Crystal, Symmetry, Functional, Remark, B0 [GPa]
Sr2HfPtO6, C2/m, SevenNet-l3i5 (machine-learned potential), -, 170
V6In2N, Fm-3m, PET-OMAD-S (machine-learned potential), -, 188
Ti2LiSb3, P-4m2, PET-OMAD-S (machine-learned potential), -, 83
MgLu3O, Pm-3m, PBEsol, -, 81
ScPd2Ag, P4/mmm, PBEsol, -, 151
ordered EuRh2As0.5P1.5, Amm2, r²SCAN, -, 129
V3Nb3Pt2, R32, PBEsol, -, 227
BaLaCoSe4, I4mm, HSE06, -, 51
SnAs2Te4, R-3m, optB88-vdW, -, 35
Cd4SbAs3Br4, Cm, r2SCAN+D3(BJ), doubtful: it relaxed to a cell whose proportions differ from the given one's by over 8%, 15
SrNi2Al, R-3m, HSE06, -, 67
TaZr4TiN6, P4mm, PBEsol, -, 282
CsCdP, P4/nmm, PBEsol, -, 22
Al7P4As2Sb, R3m, PBEsol, -, 75
Sr2ZnIn3, Cm, PBEsol, -, 41
CsMgAgS2, Cmme, PET-OMAD-S+D3(BJ) (machine-learned potential), -, 28